First-principles data

butanal adsorbed on amorphous SiO2 with 4.1 OH per nm², coverage 0.69 per nm², intact
functional: r2SCAN+rVV10
remark: one small patch, and a learned potential made the glass; the surface is metastable, as it has a lower form; at best metastable, as a reacted form is lower in r2SCAN+rVV10
Bader charge on the adsorbate (net, positive for electron loss): 0.05 e
shift in the local vacuum level above the surface upon adsorption: 0.20 eV

NH2NH on the (111) surface of iridium
functional: rev-vdW-DF2
Bader charge on the adsorbate (net): -0.12 e
ΔΦ (after minus before adsorption) at one adsorbate per 1.03 nm²: -1.24 eV
wavenumber of the stiffest harmonic adsorbate mode: 3364 cm-1

ZnEt2 adsorbed on bare C54-TiSi2(001), molecularly adsorbed at 0.64 per nm²
functional: r2SCAN+rVV10
remark: the thin slab distorts; the surface is metastable, as it has a lower form
Bader charge on the adsorbate (net, positive for electron loss): -0.46 e
adsorbate-induced work-function shift, Δφ: -0.13 eV

COH on the (321) surface of molybdenum
functional: rev-vdW-DF2
Bader charge on the adsorbate (net): -1.01 e
ΔΦ (after minus before adsorption) at one adsorbate per 1.11 nm²: -0.18 eV
wavenumber of the stiffest harmonic adsorbate mode: 3493 cm-1

N(CH3)2 surface species on a Mo3Si(110) slab with silicon termination
functional: rev-vdW-DF2
Bader charge on the adsorbate (net): -0.69 e
ΔΦ (after minus before adsorption) at one adsorbate per 1.35 nm²: -0.45 eV
wavenumber of the stiffest harmonic adsorbate mode: 3018 cm-1

cyclic C(C)CCC(C)CHCH adsorbed on the Ru(10-15) surface
functional: rev-vdW-DF2
Bader charge on the adsorbate (net): -1.88 e
ΔΦ (after minus before adsorption) at one adsorbate per 1.35 nm²: -0.26 eV
wavenumber of the stiffest harmonic adsorbate mode: 3050 cm-1

Al(N(CH3)2) adsorbed on Al/Ni-terminated NiAl(110) precovered with 7.5 Cl per nm², surface cell area 0.94 nm²
functional: rev-vdW-DF2
Bader charge on the adsorbate (net): 1.49 e
ΔWF on adsorption: -0.16 eV
wavenumber of the stiffest harmonic adsorbate mode: 3025 cm-1

Al(N(CH3)2)2 adsorbed on Al/Sc-terminated Al3Sc(111)
functional: rev-vdW-DF2
Bader charge on the adsorbate (net): -0.27 e
ΔΦ (after minus before adsorption) at one adsorbate per 1.16 nm²: -0.51 eV
wavenumber of the stiffest harmonic adsorbate mode: 3022 cm-1

adsorbed SiH2Cl on Si-terminated tetragonal MoSi2(112)
functional: rev-vdW-DF2
remark: some starts fell apart, so it may be short-lived
Bader charge on the adsorbate (net): -0.08 e
ΔΦ (after minus before adsorption) at one adsorbate per 1.24 nm²: 0.17 eV
wavenumber of the stiffest harmonic adsorbate mode: 2147 cm-1

Ni(CO)3 adsorbed on the Ni/Si-terminated NiSi(111) surface
functional: rev-vdW-DF2
remark: some starts fell apart, so it may be short-lived
Bader charge on the adsorbate (net): -0.80 e
ΔΦ (after minus before adsorption) at one adsorbate per 1.16 nm²: 0.34 eV
wavenumber of the stiffest harmonic adsorbate mode: 2032 cm-1

TaCl5 on fluorinated α-Al2O3(0001) with 15.3 bridging F/nm², molecularly adsorbed at 0.73 per nm²
functional: r2SCAN+rVV10
Bader charge on the adsorbate (net, positive for electron loss): 0.03 e
shift in the local vacuum level above the surface upon adsorption: -0.19 eV

GaMe3 adsorbed on Si(100)-(2×1), with one OH and one H on each dimer, and every OH on the same side of the row, coverage 0.85 per nm², intact
functional: r2SCAN+rVV10
Bader charge on the adsorbate (net, positive for electron loss): -0.04 e
shift in the local vacuum level above the surface upon adsorption: 0.38 eV

cyclic CH2CHCHCHCHCH adsorbed on the Rh(211) surface
functional: rev-vdW-DF2
Bader charge on the adsorbate (net): -0.13 e
ΔΦ (after minus before adsorption) at one adsorbate per 1.07 nm²: -0.74 eV
wavenumber of the stiffest harmonic adsorbate mode: 3073 cm-1

PCl3 adsorbed on the fluorinated m-HfO2(-111) surface with a surface F density of 18.3 nm⁻², molecularly adsorbed at 0.76 per nm²
functional: r2SCAN+rVV10
remark: the surface is metastable, as it has a lower form
Bader charge on the adsorbate (net, positive for electron loss): 0.10 e
shift in the local vacuum level above the surface upon adsorption: -0.29 eV

cyclic C(CH3)CH2CH2CHCH adsorbed on the Pt(111) surface
functional: rev-vdW-DF2
Bader charge on the adsorbate (net): 0.14 e
ΔΦ (after minus before adsorption) at one adsorbate per 1.29 nm²: -0.94 eV
wavenumber of the stiffest harmonic adsorbate mode: 2999 cm-1

Hf(NEt2)4 adsorbed on β-Si3N4(0001) with 6.0 NH2 and 6.0 NH per nm², molecularly adsorbed at 0.67 per nm²
functional: r2SCAN+rVV10
Bader charge on the adsorbate (net, positive for electron loss): 0.00 e
shift in the local vacuum level above the surface upon adsorption: 0.03 eV

adsorbed MoF6 on clean Cu2O(111), molecularly adsorbed at 0.81 per nm²
functional: r2SCAN+rVV10
remark: partly dissociated, with a bond stretched by over 18%; the gap nearly closes, so it's sensitive to the cell and method; distant slab atoms move, so it may depend on the cell's size; the surface is metastable, as it has a lower form
Bader charge on the adsorbate (net, positive for electron loss): -1.08 e
shift in the local vacuum level above the surface upon adsorption: 1.25 eV
magnitude of the net Hirshfeld spin moment on the adsorbate: 1.04 μ_B

Ir(CH2CHCH2) adsorbate on IrSi(011) with Si termination, indexed with axes b < a < c
functional: rev-vdW-DF2
Bader charge on the adsorbate (net): -0.46 e
ΔΦ (after minus before adsorption) at one adsorbate per 1.57 nm²: -0.33 eV
wavenumber of the stiffest harmonic adsorbate mode: 3114 cm-1

CHCHO on the (110) surface of tungsten
functional: rev-vdW-DF2
Bader charge on the adsorbate (net): -1.51 e
ΔΦ (after minus before adsorption) at one adsorbate per 1.14 nm²: -0.29 eV
wavenumber of the stiffest harmonic adsorbate mode: 3012 cm-1

SiMe3(NMe2) adsorbed on bare RuAl(110), coverage 1.00 per nm², intact
functional: r2SCAN+rVV10
Bader charge on the adsorbate (net, positive for electron loss): 0.00 e
adsorbate-induced work-function shift, Δφ: -1.28 eV

SiH3SiH2SiH2 surface species on a TaSi2(10-12) slab with silicon termination
functional: rev-vdW-DF2
remark: some starts fell apart, so it may be short-lived
Bader charge on the adsorbate (net): -0.65 e
ΔΦ (after minus before adsorption) at one adsorbate per 1.53 nm²: -0.28 eV
wavenumber of the stiffest harmonic adsorbate mode: 2121 cm-1

AlMe2Cl adsorbed on hydroxylated monoclinic ZrO2(-111), with 4.5 bridging OH per nm², coverage 0.75 per nm², intact
functional: r2SCAN+rVV10
remark: partly dissociated, with a bond stretched by over 18%; a bond of the surface opens
Bader charge on the adsorbate (net, positive for electron loss): 0.13 e
shift in the local vacuum level above the surface upon adsorption: 0.46 eV